Simulation summary

PBE0-D3(BJ)//ωB97X-D3(BJ) run on gas-phase dissociative ionization e⁻ + SnH3Et → SnH2Et⁺ + H + 2 e⁻ (remark: not checked against measurements) finished: thermochemical threshold at 0 K = 10.09 eV
RPBE run on individual Zr atom on the (0001) surface of Co finished: shortest distance to an Co atom at the transition state of the lowest-barrier hop = 2.33 Å, transition-state height above the clean surface's topmost atom, for the lowest-barrier hop = 1.87 Å, net Bader charge at the saddle point of the lowest-energy hopping path = 1.01 e, adatom spin moment magnitude (Hirshfeld) at the lowest-barrier hopping saddle point = 0.85 μ_B